| Compound | Case | Theory | Result |
|---|---|---|---|
| post-reaction complex for the gas-phase ligand metathesis Sn(CH<sub>3</sub>)<sub>2</sub>Cl<sub>2</sub> + Al(CH<sub>3</sub>)<sub>3</sub> → Sn(CH<sub>3</sub>)<sub>3</sub>Cl + Al(CH<sub>3</sub>)<sub>2</sub>Cl | spin singlet | ωB97X-D3(BJ) | Sn-Cl distance (bond that the reaction breaks) 3.42 Å; Sn-Cl Mayer bond order (bond that the reaction breaks) 0.09; Al-C distance (bond that the reaction breaks) 5.48 Å; Al-C Mayer bond order (bond that the reaction breaks) 0.00; Sn-C distance (bond that the reaction forms) 2.12 Å; Sn-C Mayer bond order (bond that the reaction forms) 1.07 |
| post-reaction complex for the gas-phase ligand metathesis SnCl<sub>2</sub> + GeH<sub>4</sub> → SnHCl + GeH<sub>3</sub>Cl | spin singlet | ωB97X-D3(BJ) | Sn-Cl distance (bond that the reaction breaks) 2.79 Å; Sn-Cl Mayer bond order (bond that the reaction breaks) 0.30; Ge-H distance (bond that the reaction breaks) 3.51 Å; Ge-H Mayer bond order (bond that the reaction breaks) 0.00; Sn-H distance (bond that the reaction forms) 1.77 Å; Sn-H Mayer bond order (bond that the reaction forms) 0.94 |
| reactant complex of the gas-phase ligand exchange SnCl2 + SiH3N(CH3)2 → Sn(N(CH3)2)Cl + SiH3Cl | spin singlet | ωB97X-D3(BJ) | Sn-Cl distance (bond that the reaction breaks) 2.40 Å; Sn-Cl Mayer bond order (bond that the reaction breaks) 0.84; Si-N distance (bond that the reaction breaks) 1.80 Å; Si-N Mayer bond order (bond that the reaction breaks) 0.84; Sn-N distance (bond that the reaction forms) 2.37 Å; Sn-N Mayer bond order (bond that the reaction forms) 0.34 |